bare Ru(0001) slab, reaction Ru(tmm)(CO)3 → Ru(tmm)(CO)2* + CO* (Ru(tmm)(CO)3 = tricarbonyl(trimethylenemethane)ruthenium) at a full inhibitor layer of acetylacetone (enol) (bound by Hacac → C5H7O2* + ½ H2; 2.5 per nm²), 1.57 nm² surface unit cell
functional: optB88-vdW//r2SCAN+rVV10
remark: not checked against measurements; the inhibitors move aside, over an unknown barrier; the top may be a constrained point on the way into the layer
transition-state energy relative to the separated reactants: 0.41 eV
ΔETS = ETS(with inhibitor) − ETS(without inhibitor), best site on each surface: 3.55 eV

clean (100) surface of TiN, reaction Ru(PhEt)(Et-chd) → Ru(PhEt)* + Et-chd* (Ru(PhEt)(Et-chd) = (1-ethyl-1,4-cyclohexadiene)(ethylbenzene)ruthenium) at a full inhibitor layer of butanethiol (bound by BuSH → C4H9S* + ½ H2; 5.6 per nm²), 1.78 nm² surface unit cell
functional: r2SCAN+rVV10
remark: not checked against measurements; from a constrained structure, not a true saddle; its electronic state is in doubt; the inhibitors move aside, over an unknown barrier; the reference layer relaxed to a lower form
transition-state energy relative to the separated reactants: 7.96 eV
reaction barrier from the adsorbed state: 8.47 eV
ΔETS = ETS(with inhibitor) − ETS(without inhibitor), best site on each surface: 7.85 eV

amorphous Si3N4 surface with 4.3 NH2 nm⁻² and 4.3 NH nm⁻², reaction RuO4 → RuO4* (in which the surface's Si-N bond parts) at a full inhibitor layer of butylamine (bound by BuNH2 → C4H11N*; 1.7 per nm²), 1.16 nm² surface unit cell
functional: rev-vdW-DF2//r2SCAN+rVV10
remark: not checked against measurements; from a constrained structure, not a true saddle; its edge-sharing tetrahedra may be unusually reactive; one patch of a glass that a learned potential made; the slab has a lower form
transition-state energy relative to the separated reactants: 3.08 eV
ΔETS = ETS(with inhibitor) − ETS(without inhibitor), best site on each surface: 2.75 eV

bare Cu(111) slab, reaction [C5H4N]* + MoO2Cl2 → Cl* + [C5H4N]MoO2Cl* at a full inhibitor layer of pyridine (bound by pyridine → C5H4N* + ½ H2; 4.7 per nm²), 1.48 nm² surface unit cell
functional: r2SCAN+rVV10
remark: not checked against measurements; from a constrained structure, not a true saddle
transition-state energy relative to the separated reactants: 0.29 eV

a-SiO2 slab with 4.1 surface OH per nm², reaction [C11H19O2]* + Ru(tmm)(CO)3 → [C11H19O2]Ru(tmm)(CO)2* + CO (Ru(tmm)(CO)3 = tricarbonyl(trimethylenemethane)ruthenium) at a full inhibitor layer of 2,2,6,6-tetramethyl-3,5-heptanedione (enol) (bound by Hthd + OH* → C11H19O2* + H2O; 1.4 per nm²), less one molecule per cell,, 1.45 nm² surface unit cell
functional: optB88-vdW//r2SCAN+rVV10
remark: not checked against measurements; from a constrained structure, not a true saddle; one patch of a glass that a learned potential made; the slab has a lower form
transition-state energy relative to the separated reactants: 3.18 eV
reaction barrier from the adsorbed state: 4.21 eV

bare W(110) slab, reaction HfI4 → HfI3* + I* at a full inhibitor layer of bis(dimethylamino)dimethylsilane (bound by SiMe2(NMe2)2 → SiC4H12N* + C2H6N*; 1.3 per nm²), less one molecule per cell,, 1.48 nm² surface unit cell
functional: optB88-vdW//r2SCAN+rVV10
remark: not checked against measurements
transition-state energy relative to the separated reactants: -4.03 eV
ΔETS = ETS(with inhibitor) − ETS(without inhibitor), best site on each surface: 0.44 eV
reaction energy from the separated reactants to the adsorbed products: -4.19 eV

BPSG oxide with atomic ratios B/Si = 3/14 and P/Si = 2/14 (simulation cell Si28B6P4O75), reaction B-O + H2 → B-H + H-O of one molecule with one B-O bond, one scissile bond (1.35 Å, chosen for a low TS), attacked B center bound to 3 O, leaving-group O to 1 B and 1 Si at 134° to the scissile bond
functional: r2SCAN on r2SCAN+rVV10 geometries
remark: barely checked against measurements; the glass is a bond-switching model; probably about 0.2 eV too low, to judge by coupled cluster on molecules; the highest of 2 saddles; the attacked bond doesn't fully break
barrier height ΔE‡ relative to the infinitely separated molecule and glass: 0.95 eV
activation energy Ea from the lowest-energy pre-reaction state at the bond: 0.71 eV

hydroxylated m-ZrO2(-111), bridging OH coverage 4.5 nm⁻², reaction [C4H8O]H* + Ru(EtCp)2 → [C4H8O]Ru(EtCp)* + EtCpH (Ru(EtCp)2 = bis(ethylcyclopentadienyl)ruthenium) at a full inhibitor layer of butanal (bound by butanal + H* → C4H9O*; 3.0 per nm²), less one molecule per cell,, 1.33 nm² surface unit cell
functional: HSE06-D3(BJ)//r2SCAN+rVV10
remark: not checked against measurements; an unconfirmed saddle
transition-state energy relative to the separated reactants: 1.87 eV
reaction barrier from the adsorbed state: 3.18 eV

bare Mo(110) slab, reaction [C4H4N]* + MoO2Cl2 → Cl* + [C4H4N]MoO2Cl* at a full inhibitor layer of pyrrole (bound by pyrrole → C4H4N* + ½ H2; 4.6 per nm²), 1.54 nm² surface unit cell
functional: r2SCAN+rVV10
remark: not checked against measurements; from a constrained structure, not a true saddle
transition-state energy relative to the separated reactants: -0.01 eV

a-Al2O3 slab with 7.2 surface OH per nm², reaction O-H* + GaMe3 → O-GaMe2* + CH4 (GaMe3 = trimethylgallium) at a full inhibitor layer of aniline (bound by aniline + OH* → C6H6N* + H2O; 4.5 per nm²), 1.11 nm² surface unit cell
functional: HSE06-D3(BJ)//r2SCAN+rVV10
remark: not checked against measurements; one patch of a glass that a learned potential made; the slab has a lower form
transition-state energy relative to the separated reactants: 1.11 eV
reaction barrier from the adsorbed state: 1.55 eV
ΔETS = ETS(with inhibitor) − ETS(without inhibitor), best site on each surface: 1.90 eV
reaction energy from the separated reactants to the adsorbed products: 0.36 eV
ΔE_rxn (separated reactants → separated products): -0.89 eV

a-HfO2 slab with 6.7 surface OH per nm², reaction O-H* + Hf(OtBu)4 → O-Hf(OtBu)3* + tBuOH (Hf(OtBu)4 = tetrakis(tert-butoxo)hafnium) at a full inhibitor layer of butanethiol (bound by BuSH + OH* → C4H9S* + H2O; 3.3 per nm²), less one molecule per cell,, 1.19 nm² surface unit cell
functional: optB88-vdW//r2SCAN+rVV10
remark: not checked against measurements; an unconfirmed saddle; one patch of a glass that a learned potential made
transition-state energy relative to the separated reactants: -1.01 eV
ΔETS = ETS(with inhibitor) − ETS(without inhibitor), best site on each surface: 1.04 eV

a-Ta2O5 slab with 4.7 surface OH per nm², reaction O-H* + HfCl4 → O-HfCl3* + HCl at a full inhibitor layer of aniline (bound by aniline + OH* → C6H6N* + H2O; 3.9 per nm²), less one molecule per cell,, 1.27 nm² surface unit cell
functional: optB88-vdW//r2SCAN+rVV10
remark: not checked against measurements; one patch of a glass that a learned potential made; the slab has a lower form
transition-state energy relative to the separated reactants: -0.30 eV
reaction barrier from the adsorbed state: 0.84 eV
ΔETS = ETS(with inhibitor) − ETS(without inhibitor), best site on each surface: 1.04 eV
reaction energy from the separated reactants to the adsorbed products: -0.72 eV
ΔE_rxn (separated reactants → separated products): -0.54 eV

amorphous SiO2 with one OH group to six Si (modelled as Si36O75H6), reaction Si-OH + H2O → Si-OH + H2O of one molecule with one Si-OH bond, at one 1.61 Å bond picked as typical, with the attacked Si bonded to 4 O, and the leaving O to 1 H and 1 Si at an angle of 127° to the bond
functional: PBE0-D3(BJ) on r2SCAN+rVV10 geometries
remark: barely checked against measurements; the glass is a bond-switching model; probably about 0.2 eV too low, to judge by coupled cluster on molecules
barrier height ΔE‡ relative to the infinitely separated molecule and glass: 1.01 eV
activation energy Ea from the lowest-energy pre-reaction state at the bond: 1.49 eV

amorphous-state HfF4, ligand transfer F* + AlCl(CH3)2 → Cl* + AlF(CH3)2, which hands Cl to a top Hf atom (originally bonded to 6 F), surface unit cell of 1.39 nm²
functional: HSE06-D3(BJ)//r2SCAN+rVV10
remark: r2SCAN+rVV10 missed its lab check on barriers; a barrierless path may exist; a lower path may exist; much of the barrier may be the way back from a partly reacted state; one site of one small amorphous model
transition-state energy relative to the separated reactants: -0.81 eV
reverse activation barrier relative to the adsorbed products: 0.67 eV

a-TiO2 slab with 4.1 surface OH per nm², reaction O-H* + Hf(NMe2)4 → O-Hf(NMe2)3* + HNMe2 (Hf(NMe2)4 = tetrakis(dimethylamido)hafnium) at a full inhibitor layer of aniline (bound by aniline + OH* → C6H6N* + H2O; 2.7 per nm²), 1.46 nm² surface unit cell
functional: optB88-vdW//r2SCAN+rVV10
remark: not checked against measurements; one patch of a glass that a learned potential made
transition-state energy relative to the separated reactants: -1.42 eV
reaction barrier from the adsorbed state: 1.07 eV
ΔETS = ETS(with inhibitor) − ETS(without inhibitor), best site on each surface: 0.75 eV